Task: estimate the RPBE-D3(0) on r2SCAN+rVV10 geometries result for one HF molecule on free-standing monolayer h-BN with a six-atom hole (one ring) whose 6 rim atoms each carry one H (remark: r2SCAN+rVV10 missed its lab check on the few such cases measured; partly strain, at r2SCAN+rVV10's lattice constant).
Answer: energy at the top of the permeation barrier, measured from the gas-phase level 0.40 eV and translocation barrier measured from the physisorption minimum 0.68 eV

Q: What does harmonic transition-state theory on RPBE//rev-vdW-DF2 give for the reaction Ru(cyclo[C(CH2CH3)CCHCHCH])(dmpd)* → Ru(dmpd)* + cyclo[C(CH2CH3)CCHCHCH]* on Ru(10-15) (dmpd: 2,4-dimethylpentadienyl)?
A: The log10 k_fwd (s⁻¹) at 200 °C is 8.3, the log10 k_fwd (s⁻¹) at 300 °C is 9.2, the log10 k_fwd (s⁻¹) at 400 °C is 9.9 and the log10 of the backward rate constant in site⁻¹ s⁻¹ at 300 °C and unit coverages is 5.9.

Q: What does r²SCAN give for the recoil ejection of S from the surface of 1L-MoS2 (kick 25° from the outward normal at a random open azimuth to the S atom, which has 3 S-Mo bonds to the surface and is outermost, 1.40 nm² cell at 0 K)?
A: The mean length of its S-Mo bonds to the surface (before the kick) is 2.40 Å, the Bader effective charge of the struck sulfur atom before momentum transfer is -0.57 e and the average QTAIM charge of the Mo atoms directly bonded to it before the impulse is 1.13 e.

Task: estimate the transition-state theory on rev-vdW-DF2//r2SCAN+rVV10 result for 1,2-ethanedithiol adsorbed on amorphous SiO2 with 4.1 OH per 100 Å² of surface (1.45 nm² cell) (remark: not checked against measurements; one patch of a glass that a learned potential made; the slab has a lower form).
Answer: Arrhenius activation energy of molecular desorption at 250 °C 0.78 eV, base-10 logarithm of the rate constant for desorption of the intact molecule in s⁻¹ at 150 °C 7.3, base-10 logarithm of the rate constant for desorption of the intact molecule in s⁻¹ at 250 °C 9.1, base-10 logarithm of the rate constant for desorption of the intact molecule in s⁻¹ at 350 °C 10.2 and base-10 logarithm of the rate constant for desorption of the intact molecule in s⁻¹ at 450 °C 11.1

Q: What does HSE06 on r2SCAN geometries give for a Zn atom (neighbours O at 1.96, 1.97, 2.06 and 2.31 Å; H at 1.73 Å; nearest metal Zn at 2.67 Å; 1.73 Å from the defect) at interstitial H (charge 0; as H on metal; nearest metals Zn at 1.7 Å, Zn at 1.7 Å, Zn at 2.6 Å, Zn at 2.8 Å and Zn at 2.9 Å) in non-crystalline In-Zn oxide of metal composition In:Zn = 1:5 (remark: a learned potential made the glass; the isotropic part lacks core polarization; this form is never the stable one in HSE06)?
A: The a_iso(⁶⁷Zn) is -33.2 MHz, the principal ⁶⁷Zn hyperfine coupling constant of smallest magnitude is -17.2 MHz, the principal ⁶⁷Zn HFCC (middle in magnitude) is -37.9 MHz and the largest-magnitude ⁶⁷Zn A-tensor principal component is -44.4 MHz.

Task: estimate the PBEsol with a finer k-mesh on r2SCAN+rVV10 geometries result for a shorted ZrO2 FeCAP (Pca21 phase, (001) orientation) with RhAl(110) on both sides (8 cation planes thick, CsCl-type RhAl strained to fit the film, abrupt single-domain model, polarization counted from cubic fluorite) (remark: the same calculation in HSE06 missed its lab check).
Answer: E_C − E_F at the interface that the polarisation points away from 1.41 eV, electron Schottky barrier height with polarization pointing toward the interface 1.56 eV, E_F − E_V at the interface that the polarisation points away from 2.43 eV and hole Schottky barrier height with polarization pointing toward the interface 2.28 eV

Q: What does r²SCAN give for an O atom (bonded to 1 Ga and 2 Zn; 2.87 Å from the defect) at an O vacancy holding one H (charge -1; as H on metal; the missing O was bonded to 1 In and 2 Zn; nearest metals Zn at 1.8 Å, In at 2.1 Å, Zn at 2.8 Å, Zn at 2.8 Å and Zn at 3.0 Å) in amorphous In-Ga-Zn oxide (In:Ga:Zn = 1:3:6) (remark: such values missed their lab check; a learned potential made the glass; it may ionize in a larger cell; metals trap two of the electrons, and in HSE06 such forms are almost never as stable as charge +1)?
A: The ¹⁷O C_Q is 5.44 MHz and the quadrupolar asymmetry parameter η_Q is 0.34.

Q: What does rev-vdW-DF2 give for cyclo[C(CH2CH3)(SiH3)CHCHCHCH] adsorbed on Ru/Si-terminated CsCl-type RuSi(110)?
A: The maximum Si–H bond distance in the adsorbate is 1.82 Å.

Q: What does HSE06 on r2SCAN geometries give for an H on metal at interstitial H (charge -1) in amorphous In-Ga-Zn oxide (In:Ga:Zn = 3:2:1) (remark: such values missed their lab check, which had only other elements; a learned potential made the glass; some sites aren't minima in HSE06; some sites include a lasting rearrangement of the glass; most sites probably have a lower form)?
A: The avg. absolute ²H QCC (C_Q, 7 sites) is 0.059 MHz, the minimum magnitude of the ²H quadrupolar coupling constant C_Q over 7 sites is 0.038 MHz, the max abs(C_Q) for ²H over 7 sites is 0.082 MHz and the 1σ dispersion in the magnitude of C_Q (e²qQ/h) for ²H over 7 sites is 0.015 MHz.

Q: What does r2SCAN+rVV10 give for hexafluoroacetylacetone (enol) adsorbed on bare α-Al2O3(0001) (coverage 0.73 per nm², intact) (remark: at best metastable, as a reacted form is lower in r2SCAN+rVV10; a bond of the surface opens)?
A: The length of the shortest adsorbate-to-surface F-Al bond is 1.98 Å, the length of the shortest adsorbate-to-surface O-Al bond is 1.81 Å, the length of the shortest adsorbate-to-surface C-O bond is 1.46 Å, the largest Δr(C–O) upon adsorption is 0.155 Å, the largest Δr(C–F) upon adsorption is 0.122 Å and the largest change in C–C bond distance upon adsorption is 0.072 Å.

Task: estimate the r2SCAN-D4//ωB97X-D3(BJ) result for the vapor-phase oxidative addition (OA) step PtCl2(CO) + SiH4 → PtH(SiH3)Cl2(CO) (remark: the same calculation in ωB97M-V missed its lab check on activation energies; part of the path wasn't followed, so the barrier may be higher).
Answer: enthalpy change at 298 K from the separated reactants to the singlet activated complex of step 2 of 2 -88.5 kJ mol⁻¹

Q: What does r2SCAN+rVV10 give for SF6 adsorbed on bare MgO(100) (coverage 0.71 per nm², intact)?
A: The Bader net charge on the adsorbed molecule or its fragments is -0.05 e and the adsorbate-induced shift of the vacuum level is -0.12 eV.

Q: What does GGA-PBEsol give for the close-packed A-step edge (square microfacet) on the (111) face of nickel disilicide (fluorite structure, unreconstructed, terrace ending in a whole Si-Ni-Si layer, one layer high, from the vicinal (335) surface with terraces 12.1 Å wide, second lowest-energy edge termination in PBEsol at midway chemical potentials, whose least coordinated atom is Si with 5 neighbours, with 1 more Si atom per period than the crystal and its terraces would have, mean over the Si atoms with 6 neighbours within 2.80 Å)?
A: The outward displacement from the bulk position normal to the vicinal surface is -0.09 Å and the average change from bulk in the lengths of bonds to neighboring atoms is -1.8 %.

Q: What does r2SCAN ΔSCF give for an O atom (neighbours Ga at 1.85 Å (which has 4 O), Ga at 1.85 Å (4 O), Zn at 1.89 Å (3 O); 2.84 Å from the defect) at an O vacancy (charge 0; the missing O was bonded to 2 Ga and 1 Zn; nearest metals Ga at 1.5 Å, Ga at 1.8 Å, Zn at 2.7 Å, Ga at 3.4 Å and Zn at 3.5 Å) in amorphous In-Ga-Zn-O (In:Ga:Zn = 1:3:2) (remark: not checked against measurements; a learned potential made the glass)?
A: The O 1s chemical shift in binding energy, referenced to the average of all O sites in the defect-free film is 0.77 eV.

Q: What does ωB97X-D3(BJ) give for gaseous CoEt(CO)3⁻ (doublet, rearranged, anion of: tricarbonyl(ethyl)cobalt)?
A: The minimum Co-C distance is 1.775 Å.

Task: estimate the HSE result for the O-site F dopant in low-density a-InGaZnO4 (4.75 g/cc) (mean over 4 sites with 2 In + 1 Ga around the defect's anion, Fermi level at the conduction band minimum, against ½F2 and ½O2) (remark: a learned potential made the glass; not checked against measurements).
Answer: charged-state formation energy (q = +1) -0.51 eV

Q: What does HSE06 on r2SCAN geometries give for an O atom (neighbours In at 2.07 Å (which has 4 O), In at 2.13 Å (4 O), In at 2.40 Å (6 O); 2.1 Å from the defect) at an O vacancy (charge +1; the missing O was bonded to 4 In; nearest metals In at 1.9 Å, In at 2.1 Å, In at 2.3 Å, In at 2.8 Å and Zn at 3.8 Å) in amorphous In-Ga-Zn-O (In:Ga:Zn = 3:1:1) (remark: a learned potential made the glass; the structure isn't a minimum in HSE06; this form is never the stable one in HSE06)?
A: The s-orbital spin population in the atom's PAW sphere is 0.007 electrons and the p-projected spin density integrated over the atomic PAW sphere is 0.071 electrons.

Task: estimate the r2SCAN + spin-orbit coupling + Boltzmann transport result for CsCl-type LuPd (remark: the same calculation in r2SCAN missed its lab check).
Answer: electron mean free path at 295 K, ρλ/ρ_ph 10.4 nm and current-weighted mean electron scattering length λ_mfp at 295 K 10.7 nm

Q: What does ωB97M-V//ωB97X-D3(BJ) give for the gas-phase EI fragmentation pathway TeH(SH) + e⁻ → Te(SH) + H⁺ + 2e⁻ (remark: not checked against measurements)?
A: The 0 K thermochemical threshold energy is 16.01 eV.

Q: What does rev-vdW-DF2 give for Al(acac) adsorbed on Rh(111) (acac: acetylacetonate)?
A: The net adsorbate charge (Bader partitioning of the electron density) is 1.19 e, the work function change upon adsorption at one adsorbate per 1.01 nm² is -1.33 eV and the maximum harmonic vibrational wavenumber of the adsorbate is 3121 cm-1.

Q: What does r²SCAN give for Cu diffusion along the symmetrical [1-10] tilt boundary (Σ = 3, (112) boundary plane) in face-centred cubic Al (remark: this method missed its lab check)?
A: The activation energy for diffusion along [1-10] (including any defect formation energy) is 0.80 eV and the activation energy for diffusion along [11-1] (including any defect formation energy) is 1.43 eV.

Task: estimate the HSE06-D3(BJ)//r2SCAN+rVV10 result for the etch step (*Ge)(*GeH)(*Si)SiF + HF(g) → (*GeH)(*Si)SiF2 + *GeH (HF breaking the Si-Ge back bond) on (2×1) Si0.5Ge0.5(100) with one hydrogen atom chemisorbed on each atom of the surface dimers (at the Si that starts bonded to F at 1.61, Si at 2.36, Ge at 2.39 and Ge at 2.46 Å, whose 2.39 Å bond breaks, 1.22 nm² cell) (remark: its k-points omit Γ, so the gap may be too wide; one random arrangement of the alloy).
Answer: calculated gap between the highest occupied and lowest unoccupied levels of the thin slab before reaction, including surface states 2.02 eV, position of the slab's highest filled level prior to reaction, with the vacuum level set to zero -5.46 eV, LUMO level of the slab before the etch step (E_vac = 0) -3.44 eV, calculated E_g of the thin slab at the TS, surface states included 2.05 eV and calculated HOMO–LUMO gap of the thin slab with the reaction products adsorbed, including surface states 2.16 eV

Q: What does one-shot HSE06 on r2SCAN+rVV10 orbitals and geometries give for a free-standing (011) film of 8 cation layers cut from polar orthorhombic (Pca21) ZrO2 (polar axis c, with 1 HF taken up on each face per 38 Å² cell) (remark: not checked against measurements)?
A: The polymorph energy of the bulk from which the slab was cut, measured from the monoclinic (P21/c) bulk is 62.4 meV per cation.

Q: What does r2SCAN molecular dynamics give for a recoiling Ge atom in Ge (Fd-3m) (bonded to 4 Ge, 144-atom cell at 0 K, kicked about 3° off [100], 52° from pointing at a bonded neighbour, on a line that passes 1.9 Å from the Ge atom 1.5 Å ahead, one trajectory after a recoil of 17.2 eV)?
A: The recoil atom displacement after 6.33 fs is 0.42 Å, the recoil atom displacement after 8.05 fs is 0.54 Å, the recoil atom displacement after 11.58 fs is 0.76 Å, the recoil atom displacement after 19.16 fs is 1.20 Å, the recoil atom displacement after 27.49 fs is 1.65 Å and the recoil atom displacement after 40.62 fs is 2.32 Å.

Q: What does PBE0-D3(BJ) give for the gas-phase reaction Zr(OMe)3(OEt) → Zr(OH)(OMe)3 + C2H4 (remark: not checked against measurements)?
A: The one-step enthalpic barrier at 298 K is 272.1 kJ mol⁻¹ and the single-step entropy of activation, ΔS‡, at 298 K and 1 bar is 12 J/(mol K).

Task: estimate the HSE result for a Si atom (bonded to 4 O at 1.57 to 1.77 Å; 2.5 Å from the defect's centre; 5.3 Å into the amorphous SiO2 from the interface) at a Si dangling bond (backed by three O) (charge +1; 3.4 Å into the amorphous SiO2 from the interface) in a stack of SiO2 on Si(001) (remark: one small model of the interface).
Answer: ground-state Si partial charge from intrinsic atomic orbitals 1.85 e

Q: What does B2GP-PLYP-D3(BJ)//ωB97X-D3(BJ) give for the gas-phase dissociative electron attachment e⁻ + AlH3(PMe3) → AlH2(PMe3)⁻ + H (remark: not checked against measurements)?
A: The 0 K thermochemical threshold energy is 3.14 eV.

Q: What does r2SCAN+rVV10 give for the reaction [C8H10N]* + Ru(EtCp)2 → EtCp* + [C8H10N]Ru(EtCp)* (Ru(EtCp)2 = bis(ethylcyclopentadienyl)ruthenium) at a full inhibitor layer of N,N-dimethylaniline (bound by PhNMe2 → C8H10N* + ½ H2; 2.2 per nm²) on clean TiN (100) facet (1.78 nm² cell) (remark: not checked against measurements; from a constrained structure, not a true saddle)?
A: The apparent activation energy relative to the separated reactants is 6.31 eV.

Q: What does rev-vdW-DF2 give for one boron atom incorporated on the silicon sublattice of NiSi at 4.9 Å below the Ni/Si-terminated (111) face (axes b < a < c)?
A: The signed vertical distance of B above the clean slab's top atoms is -5.06 Å, the shift of B from its lattice site is 0.14 Å, the shortest B–Ni distance is 2.08 Å, the Bader charge on B is -0.10 e and the maximum displacement of the host atoms is 0.36 Å.

Q: What does RPBE//rev-vdW-DF2 give for OH* on Mo(111) (remark: the same calculation in rev-vdW-DF2 missed its lab check)?
A: The reaction energy of formation from gaseous H2O and gaseous H2 is -0.88 eV.

Q: What does r²SCAN give for chlorine at the coincidence interface joining the (111) face of copper to the tantalum-terminated (0001) face of trigonal Ta2N (one solute atom per 0.72 nm², matched at 13:9 surface cells, rotated by 13.9°, Ta2N strained by -1.2% and -1.2%) (remark: this method missed its lab check; an idealized interface, with no sites tried inside the Ta2N; the conductor would break within itself first)?
A: The Rice-Wang strengthening energy per solute atom (positive = strengthening, negative = embrittling), solute remaining on the Cu surface is -3.48 eV and the change in ideal work of separation per area, solute remaining on the Cu surface is -0.77 J m-2.

Q: What does r2SCAN+rVV10 give for the band of the symmetric Mo-O stretch of O bonded to In and Mo (mixed with the skeletal bend at In bonded to six O; one mode per cell) at the reacting site after the step O-H* + MoO2Cl2 → O-MoO2Cl* + HCl on hydroxylated bixbyite-type In2O3(111) (3.4 bridging OH nm⁻²) (1.8 nm² cell) (remark: the product may have lower forms)?
A: The mean bond length ⟨r⟩ of the stretching bonds is 1.728 Å, the Cartesian IFC between the bonded atoms in the bond direction is 40.7 eV/Å² and the weight of the assigned motion in the band is 79 %.